crystal  space group  case  method  result
Ga3AlPAs3  Pmm2  +1.5% uniaxial strain along [010]  r2SCAN+D3(BJ)  mean electronic relative permittivity 10.22; long-wavelength refractive index (mean over directions) 3.197
Cs2Sr2PBi  #99  (100) biaxial strain, ε = +1.5%  DFT (r2SCAN)  lattice constant c 8.785 Å; density 4.127 g/cm³; mean distance to the nearest neighbour 3.397 Å; shortest distance from Cs to its first shell of neighbours 3.790 Å; longest distance from Cs to its first shell of neighbours 4.862 Å; strain normal to the (100) plane -0.668 %